* pristine Co(0001), reaction C2H5O* + H2O → EtOH + OH* at a full inhibitor layer of ethanol (bound by EtOH → C2H5O* + ½ H2; 5.4 per nm²), supercell area of 1.47 nm²: r2SCAN+rVV10 (remark: this method missed its lab check on layers' densities and losses; the top comes before the co-reactant splits) transition-state energy (relative to the separated reactants) 0.21 eV
* pristine W(110), tris(methylcyclopentadienyl)yttrium adsorbed on a full inhibitor layer of aniline (bound by aniline → C6H6N* + ½ H2; 2.7 per nm²), supercell area of 1.48 nm²: transition-state theory on r2SCAN+rVV10 (remark: not checked against measurements; with estimated vibrations) Arrhenius activation energy of molecular desorption (250 °C) 0.98 eV, log10 of the prefactor of molecular desorption in s⁻¹ (250 °C) 18.2, log10 of the rate constant of molecular desorption in s⁻¹ (150 °C) 6.5, log10 of the rate constant of molecular desorption in s⁻¹ (250 °C) 8.8, log10 of the rate constant of molecular desorption in s⁻¹ (350 °C) 10.3
* amorphous HfO2 with 6.7 OH per nm², (cyclopentadienyl)indium adsorbed on a full inhibitor layer of (dimethylamino)trimethylsilane (bound by SiMe3(NMe2) + H* → SiC3H9* + C2H7N; 2.5 per nm²), less one molecule per cell,, 1.19 nm² cell: transition-state theory on ωB97M-V//r2SCAN+rVV10 (remark: not checked against measurements; one patch of a glass that a learned potential made; with estimated vibrations) Arrhenius activation energy of molecular desorption (250 °C) 0.74 eV, log10 of the rate constant of molecular desorption in s⁻¹ (150 °C) 7.3, log10 of the rate constant of molecular desorption in s⁻¹ (250 °C) 9.0, log10 of the rate constant of molecular desorption in s⁻¹ (350 °C) 10.1
* clean (100) surface of TiN, reaction NiCp2 → Ni(C5H5)* + C5H5* (NiCp2 = bis(cyclopentadienyl)nickel) at a full inhibitor layer of aniline (bound by aniline → C6H6N* + ½ H2; 4.5 per nm²), supercell area of 1.78 nm²: rev-vdW-DF2//r2SCAN+rVV10 (remark: not checked against measurements; from a constrained structure, not a true saddle) transition-state energy (relative to the separated reactants) 7.46 eV, shift of the transition-state energy by the inhibitor (inhibited less uninhibited surface, each at its best site) 8.97 eV
* Cu2O(100) with 5.6 bridging OH per nm² (a model of copper's native oxide), carrying the product of Mo(C6H6)2 → C12H11Mo* + H* (by C-H scission), H2 adsorbed, supercell area of 1.43 nm²: optB88-vdW//r2SCAN+rVV10 (remark: not checked against measurements; the precursor's own reaction is doubtful) molecular adsorption energy (negative if bound) -0.13 eV
* clean NiSi(010) (Pnma setting, b the shortest axis), reaction RuCp2 → C10H9Ru* + H* (by C-H scission; RuCp2 = bis(cyclopentadienyl)ruthenium), 10 Pa gas pressure, 1.13 nm² cell: transition-state theory on rev-vdW-DF2//r2SCAN+rVV10 (remark: this method missed its lab check on sticking probabilities; a higher saddle may lie on the way; assumes that the H is carried off; crowded by its periodic images; the adsorbed molecule has a nearly broken bond; the slab has a lower form; with estimated vibrations) log10 of the net rate per site in s⁻¹, ignoring competing reactions (150 °C) -3.5, log10 of the net rate per site in s⁻¹, ignoring competing reactions (250 °C) -0.5, log10 of the net rate per site in s⁻¹, ignoring competing reactions (350 °C) 1.6, log10 of the net rate per site in s⁻¹, ignoring competing reactions (450 °C) 2.9
* non-crystalline Si₃N₄ with 4.3 surface NH₂ and 4.3 surface NH per square nanometer, reaction [C2H3O2]* + MoCp2H2 → H* + [C2H3O2]MoH(C5H5)2 (MoCp2H2 = bis(cyclopentadienyl)dihydridomolybdenum) at a full inhibitor layer of acetic acid (bound by AcOH + NH2* → C2H3O2* + NH3; 4.3 per nm²), supercell area of 1.16 nm²: HSE06-D3(BJ)//r2SCAN+rVV10 (remark: not checked against measurements; its edge-sharing tetrahedra may be unusually reactive; one patch of a glass that a learned potential made; the slab has a lower form) transition-state energy (relative to the separated reactants) 2.37 eV, activation barrier (from the adsorbed state) 3.28 eV, reaction energy (from the separated reactants to the adsorbed products) 0.79 eV, reaction energy (from the separated reactants to the separated products) 1.45 eV
* a-SiO₂ with an OH site density of 4.1 sites/nm², reaction O-H* + Mo(MeCp)(CO)2(NO) → O-Mo(CO)2(NO)* + MeCpH (Mo(MeCp)(CO)2(NO) = dicarbonyl(methylcyclopentadienyl)(nitrosyl)molybdenum) at a full inhibitor layer of (dimethylamino)trimethylsilane (bound by SiMe3(NMe2) + H* → SiC3H9* + C2H7N; 2.8 per nm²), less one molecule per cell,, supercell area of 1.45 nm²: optB88-vdW//r2SCAN+rVV10 (remark: not checked against measurements; one patch of a glass that a learned potential made; the slab has a lower form) reaction energy (from the separated reactants to the separated products) 0.75 eV